HSE06 predicts that a neutral missing Ni atom in tetragonal NiIr3Si2 in P-4m2, No. 115 (cell size N_atoms = 24) has an average DOS within approximately ±0.4 eV of the Fermi level of 0.465 states/eV per atom.
r2SCAN+SOC gives a neutral missing Hf atom in orthorhombic Al3Zr2Hf2 in Cmmm, No. 65 (cell size N_atoms = 28) an average DOS within approximately ±0.4 eV of the Fermi level of 0.653 states/eV per atom.